Simulation summary

clean c(4×4)α-reconstructed GaAs(001) surface, reaction PH2C(CH3)3(g) → PHC(CH3)3* + H* (dissociative adsorption; PHC(CH3)3 goes to the Ga atom and H to the As atom) at the two atoms of one dimer (bare Ga and bare As), at the center dimer of a dimer block, 1.28 nm² supercell / r²SCAN+rVV10 / TS distance between the P and Ga atoms that become bonded: 2.34 Å / TS distance between the H and As atoms that become bonded: 1.74 Å / R(P-H) in the transition-state geometry, bond broken: 1.86 Å / lower limit of the transition-state imaginary frequency: 756 cm⁻¹